DFT results

With HSE06, we obtain for Ag(O₂)F (space group Cmcm) an ε_∞ of 3.34, a refractive index of 1.83, a birefringence δ of 0.168, a reflectance R (hν < E_g) of 0.086 and an electronic contribution to the polarizability of 5.43 Å³ per formula unit.

With HSE06, we obtain for Mo₂Te₃Se (space group P3m1) an ε_∞ of 14.5, a refractive index of 3.81, a birefringence δ of 1.423, a reflectance R (hν < E_g) of 0.342 and an electronic contribution to the polarizability of 28.5 Å³ per formula unit.

With HSE06, we obtain for CrNb₃(PO₄)₆ (space group R3) an ε_∞ of 3.16, a refractive index of 1.78, a birefringence δ of 0.032, a reflectance R (hν < E_g) of 0.078 and an electronic contribution to the polarizability of 47.5 Å³ per formula unit.

With r2SCAN and r2SCAN+rVV10, we obtain for Ag2In2Se3S (space group C2) an ε_∞ of 7.71, a vibrational part of the static dielectric constant of 3.18, a refractive index of 2.78, a birefringence δ of 0.011, a reflectance R (hν < E_g) of 0.221 and an electronic contribution to the polarizability of 34.9 Å³ per formula unit.

Calculations on Sr₂GeSe₄ (space group P2₁) with HSE06 yield an ε_∞ of 5.26, a refractive index of 2.29, a birefringence δ of 0.038, a reflectance R (hν < E_g) of 0.154 and an electronic contribution to the polarizability of 27.8 Å³ per formula unit.

With HSE06, we obtain for AuS (space group C2/m) an ε_∞ of 9.66, a refractive index of 3.11, a birefringence δ of 1.201, a reflectance R (hν < E_g) of 0.263 and an electronic contribution to the polarizability of 7.64 Å³ per formula unit.

With r2SCAN+U and HSE06, we obtain for Y3VO6 (space group R-3) an ε_∞ of 3.81, a vibrational part of the static dielectric constant of 8.51, a refractive index of 1.95, a birefringence δ of 0.033, a reflectance R (hν < E_g) of 0.104 and an electronic contribution to the polarizability of 15.7 Å³ per formula unit.

Calculations on SrMg₂(AsO₄)₂ (space group P1̄) with r²SCAN yield an ε_∞ of 2.89, a vibrational part of the static dielectric constant of 5.23, a refractive index of 1.70, a birefringence δ of 0.030, a reflectance R (hν < E_g) of 0.067 and an electronic contribution to the polarizability of 15.4 Å³ per formula unit.

With r²SCAN, we obtain for Ba2ZnGe2O7 (space group P-421m) an ε_∞ of 3.14, a vibrational part of the static dielectric constant of 5.82, a refractive index of 1.77, a birefringence δ of 0.009, a reflectance R (hν < E_g) of 0.077 and an electronic contribution to the polarizability of 19.4 Å³ per formula unit. Measurements on it find a refractive index of 1.764 (at 589 nm, greatest principal value).

Calculations on Ag₂GeSiS₄ (space group Pmn2₁) with HSE06 yield an ε_∞ of 6.72, a refractive index of 2.59, a birefringence δ of 0.487, a reflectance R (hν < E_g) of 0.197 and an electronic contribution to the polarizability of 27.3 Å³ per formula unit.

With r2SCAN and r2SCAN+rVV10, we obtain for K2CdSb(SH)S3 (space group P-1) an ε_∞ of 4.21, a vibrational part of the static dielectric constant of 3.82, a refractive index of 2.05, a birefringence δ of 0.226, a reflectance R (hν < E_g) of 0.119 and an electronic contribution to the polarizability of 28.3 Å³ per formula unit.

With HSE06, we obtain for Bi₂OS₂ (space group Cmc2₁) an ε_∞ of 9.43, a refractive index of 3.07, a birefringence δ of 0.417, a reflectance R (hν < E_g) of 0.259 and an electronic contribution to the polarizability of 20.0 Å³ per formula unit.

With r²SCAN, we obtain for Bi₂Pd₂O₇ (space group Fd3̄m) (remark: has imaginary modes) an ε_∞ of 10.7, a refractive index of 3.27, a birefringence δ of 0.000, a reflectance R (hν < E_g) of 0.283, an electronic contribution to the polarizability of 25.5 Å³ per formula unit and a maximum polar-mode LO frequency ω_LO of 599 cm-1.

Calculations on MgCuAs (space group P4/nmm) with HSE06 yield an ε_∞ of 14.5, a refractive index of 3.81, a birefringence δ of 0.215, a reflectance R (hν < E_g) of 0.342 and an electronic contribution to the polarizability of 9.61 Å³ per formula unit.

With HSE06, we obtain for Ta₉NbO₂₅ (space group I4̄) an ε_∞ of 4.33, a refractive index of 2.08, a birefringence δ of 0.069, a reflectance R (hν < E_g) of 0.123 and an electronic contribution to the polarizability of 60.1 Å³ per formula unit.

Calculations on Ge₂V₂O₇ (space group C2/c) with HSE06 yield an ε_∞ of 3.49, a refractive index of 1.87, a birefringence δ of 0.100, a reflectance R (hν < E_g) of 0.092 and an electronic contribution to the polarizability of 15.2 Å³ per formula unit.